First-principles data

* [Ni(CN)(H2O)5]⁺(aq), octahedral, triplet, ligand bound by 1 C; ligand, in any protonation state: cyanide: ωB97M-V/SMD//B3LYP-D4 with no outer waters Wiberg bond index between Ni and the ligand C atom 0.40, Ni–Ow Wiberg bond index (min) 0.14, maximum Ni–OH₂ Wiberg bond index 0.15